DFT results

With B3LYP-D4/C-PCM with 12 explicit outer waters, we obtain for Ba(HO₂)(H₂O)₈⁺ (aq) (capped square antiprismatic, singlet, ligand bound by 1 OH, protonated at coordinated O; ligand, in any protonation state: peroxide) a mean bond length from Ba to the ligand's OH of 2.830 Å, a mean bond length from Ba to water of 2.892 Å, a number of hydrogen bonds donated to the outer waters of 14 and a number of hydrogen bonds accepted from the outer waters of 8.